DFT results

* ZrNi2Ga5 in I4/mmm: r2SCAN meta-GGA unscreened Drude plasma energy 4.38 eV, minimum unscreened ħω_p over polarizations 3.39 eV, lowest-energy plasmon 15.26 eV, αs (opaque sample) 43 %, T_lum (film thickness 10 nm) 19 %, hyperbolic spectral bandwidth Δ(ħω) 0.00 eV
* MgZrAuZn in F-43m: r2SCAN meta-GGA unscreened Drude plasma energy 4.90 eV, lowest-energy plasmon 13.13 eV, threshold photon energy ħω_ib for interband absorption 0.32 eV, −Re(ε)/Im(ε) at a wavelength of 633 nm 0.10, αs (opaque sample) 45 %, T_lum (film thickness 10 nm) 30 %
* indium tin fluoride InSnF₆ in No. 225: r2SCAN meta-GGA unscreened Drude plasma energy 2.89 eV, lowest-energy plasmon 1.55 eV, threshold photon energy ħω_ib for interband absorption 1.59 eV, width of the transparent region above the plasmon frequency 0.04 eV, αs (opaque sample) 62 %, T_lum (film thickness 10 nm) 86 %
* intermetallic Pt₇Ag in No. 225: r2SCAN meta-GGA unscreened Drude plasma energy 7.16 eV, −Re(ε)/Im(ε) at a wavelength of 633 nm 1.1, αs (opaque sample) 21 %, T_lum (film thickness 10 nm) 21 %, average interband dielectric loss factor ε″ over the 800–2500 nm band 49
* Mo6Cr7 in R-3m: r2SCAN meta-GGA unscreened Drude plasma energy 3.18 eV, minimum unscreened ħω_p over polarizations 3.03 eV, lowest-energy plasmon 10.81 eV, αs (opaque sample) 35 %, T_lum (film thickness 10 nm) 12 %, hyperbolic spectral bandwidth Δ(ħω) 0.00 eV
* Heusler Cu₂GaSc: r2SCAN meta-GGA unscreened Drude plasma energy 5.08 eV, lowest-energy plasmon 14.47 eV, −Re(ε)/Im(ε) at a wavelength of 633 nm 0.01, αs (opaque sample) 47 %, T_lum (film thickness 10 nm) 29 %, average interband dielectric loss factor ε″ over the 800–2500 nm band 17
* intermetallic SrCaPd in No. 14: r2SCAN meta-GGA unscreened Drude plasma energy 2.59 eV, minimum unscreened ħω_p over polarizations 2.45 eV, −Re(ε)/Im(ε) at a wavelength of 633 nm 0.89, αs (opaque sample) 40 %, T_lum (film thickness 10 nm) 53 %, average interband dielectric loss factor ε″ over the 800–2500 nm band 32
* intermetallic SrMgGa₂ in No. 62: r2SCAN meta-GGA unscreened Drude plasma energy 3.07 eV, minimum unscreened ħω_p over polarizations 2.34 eV, lowest-energy plasmon 11.61 eV, αs (opaque sample) 46 %, T_lum (film thickness 10 nm) 27 %, hyperbolic spectral bandwidth Δ(ħω) 0.00 eV
* intermetallic Sr₃In₂Sn₃ in No. 63: r2SCAN meta-GGA unscreened Drude plasma energy 1.91 eV, minimum unscreened ħω_p over polarizations 1.76 eV, lowest-energy plasmon 11.51 eV, αs (opaque sample) 47 %, T_lum (film thickness 10 nm) 18 %, hyperbolic spectral bandwidth Δ(ħω) 0.00 eV
* TiBi4 in Ibam: r2SCAN+rVV10 unscreened Drude plasma energy 3.60 eV, minimum unscreened ħω_p over polarizations 3.15 eV, lowest-energy plasmon 15.77 eV, −Re(ε)/Im(ε) at a wavelength of 633 nm 0.10, αs (opaque sample) 37 %, T_lum (film thickness 10 nm) 16 %
* Ir2HfGa in P4/mmm: r2SCAN meta-GGA unscreened Drude plasma energy 5.04 eV, minimum unscreened ħω_p over polarizations 2.81 eV, lowest-energy plasmon 18.08 eV, αs (opaque sample) 48 %, T_lum (film thickness 10 nm) 31 %, hyperbolic spectral bandwidth Δ(ħω) 0.69 eV
* intermetallic Ti₅Mn in No. 123: r2SCAN meta-GGA unscreened Drude plasma energy 2.98 eV, minimum unscreened ħω_p over polarizations 2.27 eV, lowest-energy plasmon 17.11 eV, αs (opaque sample) 42 %, T_lum (film thickness 10 nm) 21 %, hyperbolic spectral bandwidth Δ(ħω) 0.00 eV
* intermetallic Sc₅In₂Bi in No. 140: r2SCAN meta-GGA unscreened Drude plasma energy 2.06 eV, lowest-energy plasmon 13.35 eV, −Re(ε)/Im(ε) at a wavelength of 633 nm 0.05, αs (opaque sample) 48 %, T_lum (film thickness 10 nm) 33 %, hyperbolic spectral bandwidth Δ(ħω) 0.00 eV
* lanthanum gallium antimonide La₈Ga₂Sb in No. 12: r2SCAN meta-GGA unscreened Drude plasma energy 2.19 eV, minimum unscreened ħω_p over polarizations 1.95 eV, lowest-energy plasmon 10.37 eV, −Re(ε)/Im(ε) at a wavelength of 633 nm 0.34, αs (opaque sample) 37 %, T_lum (film thickness 10 nm) 21 %
* intermetallic Hf₂Zn₂In in No. 127: r2SCAN meta-GGA unscreened Drude plasma energy 2.95 eV, minimum unscreened ħω_p over polarizations 2.51 eV, lowest-energy plasmon 15.08 eV, αs (opaque sample) 44 %, T_lum (film thickness 10 nm) 23 %, hyperbolic spectral bandwidth Δ(ħω) 0.00 eV
* molybdenum palladium silicide MoPd₂Si₃ in No. 26: r2SCAN meta-GGA unscreened Drude plasma energy 3.43 eV, minimum unscreened ħω_p over polarizations 2.17 eV, lowest-energy plasmon 19.91 eV, αs (opaque sample) 53 %, T_lum (film thickness 10 nm) 25 %, hyperbolic spectral bandwidth Δ(ħω) 0.00 eV
* TaMoC in P3m1: r2SCAN meta-GGA unscreened Drude plasma energy 5.34 eV, minimum unscreened ħω_p over polarizations 5.14 eV, lowest-energy plasmon 12.41 eV, αs (opaque sample) 43 %, T_lum (film thickness 10 nm) 22 %, hyperbolic spectral bandwidth Δ(ħω) 0.00 eV
* Ca4PtZn in C2/c: r2SCAN meta-GGA unscreened Drude plasma energy 2.89 eV, minimum unscreened ħω_p over polarizations 2.53 eV, lowest-energy plasmon 10.10 eV, −Re(ε)/Im(ε) at a wavelength of 633 nm 1.3, αs (opaque sample) 30 %, T_lum (film thickness 10 nm) 50 %
* intermetallic Y₃HfAl₈ in No. 156: r2SCAN meta-GGA unscreened Drude plasma energy 3.23 eV, minimum unscreened ħω_p over polarizations 2.81 eV, lowest-energy plasmon 14.81 eV, αs (opaque sample) 41 %, T_lum (film thickness 10 nm) 17 %, hyperbolic spectral bandwidth Δ(ħω) 0.00 eV
* Hf4Se5S in C2/m: r2SCAN meta-GGA unscreened Drude plasma energy 2.82 eV, minimum unscreened ħω_p over polarizations 0.99 eV, lowest-energy plasmon 1.12 eV, width of the transparent region above the plasmon frequency 0.04 eV, αs (opaque sample) 55 %, T_lum (film thickness 10 nm) 27 %
* intermetallic YbCu₄Ga₈ in No. 139: r2SCAN meta-GGA unscreened Drude plasma energy 5.26 eV, lowest-energy plasmon 14.74 eV, −Re(ε)/Im(ε) at a wavelength of 633 nm 0.49, αs (opaque sample) 27 %, T_lum (film thickness 10 nm) 11 %, hyperbolic spectral bandwidth Δ(ħω) 0.00 eV
* intermetallic URh₅Zn₂ in No. 139: r2SCAN meta-GGA unscreened Drude plasma energy 2.38 eV, minimum unscreened ħω_p over polarizations 1.68 eV, lowest-energy plasmon 13.08 eV, αs (opaque sample) 39 %, T_lum (film thickness 10 nm) 12 %, hyperbolic spectral bandwidth Δ(ħω) 0.00 eV
* YCo2RhSi2 in Imma: r2SCAN meta-GGA unscreened Drude plasma energy 2.77 eV, minimum unscreened ħω_p over polarizations 1.88 eV, lowest-energy plasmon 18.89 eV, −Re(ε)/Im(ε) at a wavelength of 633 nm 0.03, αs (opaque sample) 46 %, T_lum (film thickness 10 nm) 28 %
* La4RuAu3 in Pm: r2SCAN meta-GGA unscreened Drude plasma energy 2.65 eV, minimum unscreened ħω_p over polarizations 2.43 eV, lowest-energy plasmon 11.22 eV, −Re(ε)/Im(ε) at a wavelength of 633 nm 0.18, αs (opaque sample) 43 %, T_lum (film thickness 10 nm) 29 %
* SrCu2Au3 in P6/mmm: r2SCAN meta-GGA unscreened Drude plasma energy 6.10 eV, minimum unscreened ħω_p over polarizations 5.56 eV, −Re(ε)/Im(ε) at a wavelength of 633 nm 1.2, αs (opaque sample) 30 %, T_lum (film thickness 10 nm) 43 %, hyperbolic spectral bandwidth Δ(ħω) 0.00 eV
* Y2CoCu in Amm2: r2SCAN meta-GGA unscreened Drude plasma energy 3.56 eV, minimum unscreened ħω_p over polarizations 2.76 eV, lowest-energy plasmon 6.36 eV, −Re(ε)/Im(ε) at a wavelength of 633 nm 0.13, αs (opaque sample) 41 %, T_lum (film thickness 10 nm) 26 %
* intermetallic LaYGa₂ in No. 225: r2SCAN meta-GGA unscreened Drude plasma energy 4.10 eV, lowest-energy plasmon 11.35 eV, threshold photon energy ħω_ib for interband absorption 0.36 eV, −Re(ε)/Im(ε) at a wavelength of 633 nm 0.25, αs (opaque sample) 38 %, T_lum (film thickness 10 nm) 17 %
* lanthanum bismuth oxide La₅Bi₂O₁₂ in No. 12: r2SCAN meta-GGA unscreened Drude plasma energy 1.28 eV, minimum unscreened ħω_p over polarizations 0.45 eV, lowest-energy plasmon 0.98 eV, threshold photon energy ħω_ib for interband absorption 2.75 eV, width of the transparent region above the plasmon frequency 1.76 eV, αs (opaque sample) 84 %
* intermetallic Hf₃Ni₅ in No. 63: r2SCAN meta-GGA unscreened Drude plasma energy 2.49 eV, minimum unscreened ħω_p over polarizations 2.24 eV, lowest-energy plasmon 15.78 eV, −Re(ε)/Im(ε) at a wavelength of 633 nm 0.17, αs (opaque sample) 38 %, T_lum (film thickness 10 nm) 20 %
* intermetallic Ca₂Pd₂Ag in No. 71: r2SCAN meta-GGA unscreened Drude plasma energy 4.80 eV, minimum unscreened ħω_p over polarizations 4.24 eV, lowest-energy plasmon 7.61 eV, −Re(ε)/Im(ε) at a wavelength of 633 nm 0.14, αs (opaque sample) 43 %, T_lum (film thickness 10 nm) 38 %
* intermetallic Ag₂Zn in No. 164: r2SCAN meta-GGA unscreened Drude plasma energy 9.27 eV, minimum unscreened ħω_p over polarizations 8.68 eV, −Re(ε)/Im(ε) at a wavelength of 633 nm 3.2, αs (opaque sample) 15 %, T_lum (film thickness 10 nm) 43 %, hyperbolic spectral bandwidth Δ(ħω) 0.00 eV
* Ti3Ga7 in C2/m: r2SCAN meta-GGA unscreened Drude plasma energy 3.77 eV, minimum unscreened ħω_p over polarizations 3.46 eV, lowest-energy plasmon 15.27 eV, αs (opaque sample) 43 %, T_lum (film thickness 10 nm) 19 %, hyperbolic spectral bandwidth Δ(ħω) 0.00 eV